DFT results

formula  symmetry  case  theory  remark  result
LiAuS  Fddd  197Au Mössbauer spectrum  DFT-r2SCAN  -  quadrupole splitting (Au) -5.20 mm/s; field gradient Vzz (Au) -48.5 ×10²¹ V/m²; field gradient's asymmetry (Au) 0.26
interface of In0.25Al0.4375Ga0.3125N with In0.25Ga0.75N, coherently strained to (0001)-oriented ZnO  -  -  HSE06 with spin–orbit coupling  this method failed a lab check: barrier for holes  hole barrier from the first layer into the second -0.349 eV